When BaCaAuTe$_{3}$ [Cmcm] is calculated with r²SCAN+rVV10, the wavelength of the dip in reflectivity is 680 nm and the reflectance at the dip minimum is 12 %.
When SmB2C2 [No. 127] is calculated with r2SCAN meta-GGA, the wavelength of the dip in reflectivity is 470 nm and the reflectance at the dip minimum is 19 %.
When praseodymium hexaboride [Pm$\bar{3}$m] is calculated with r2SCAN meta-GGA, the wavelength of the dip in reflectivity is 600 nm and the reflectance at the dip minimum is 4 %.
When FeCoRhPt [I$\bar{4}$m2] is calculated with r2SCAN meta-GGA, the wavelength of the dip in reflectivity is 700 nm and the reflectance at the dip minimum is 59 %.
When Y$_{2}$IrP [Amm2] is calculated with r2SCAN meta-GGA, the wavelength of the dip in reflectivity is 700 nm and the reflectance at the dip minimum is 41 %.
When Sc$_{6}$SbSe$_{5}$ [C2/m] is calculated with r2SCAN meta-GGA, the wavelength of the dip in reflectivity is 580 nm and the reflectance at the dip minimum is 15 %.
We ran r2SCAN meta-GGA on YAuGa [P-6m2] and found that its wavelength of the dip in reflectivity is 400 nm and its reflectance at the dip minimum is 36 %.
We ran r2SCAN meta-GGA on LiRhH$_{3}$ [Pm$\bar{3}$m] and found that its wavelength of the dip in reflectivity is 500 nm and its reflectance at the dip minimum is 38 %.
We ran r²SCAN+rVV10 on LaAuSbS [R-3m] and found that its wavelength of the dip in reflectivity is 720 nm and its reflectance at the dip minimum is 32 %.
When Hf$_{2}$PtZn [Amm2] is calculated with r2SCAN meta-GGA, the wavelength of the dip in reflectivity is 660 nm and the reflectance at the dip minimum is 54 %.
When YNb$_{2}$Fe$_{2}$ [I4/mmm] is calculated with r2SCAN meta-GGA, the wavelength of the dip in reflectivity is 660 nm and the reflectance at the dip minimum is 53 %.
When MoPd$_{2}$Cu [P4/mmm] is calculated with r2SCAN meta-GGA, the wavelength of the dip in reflectivity is 700 nm and the reflectance at the dip minimum is 59 %.
When Zr$_{2}$NbZn [P4/mmm] is calculated with r2SCAN meta-GGA, the wavelength of the dip in reflectivity is 620 nm and the reflectance at the dip minimum is 50 %.
When Mg$_{2}$Ir$_{2}$In [P4/mbm] is calculated with r2SCAN meta-GGA, the wavelength of the dip in reflectivity is 410 nm and the reflectance at the dip minimum is 43 %.
We ran r2SCAN meta-GGA on La$_{2}$AuC$_{2}$ [C2/c] and found that its wavelength of the dip in reflectivity is 440 nm and its reflectance at the dip minimum is 19 %.
When BaCu$_{6}$As$_{4}$ [I4/mmm] is calculated with r2SCAN meta-GGA, the wavelength of the dip in reflectivity is 520 nm and the reflectance at the dip minimum is 15 %.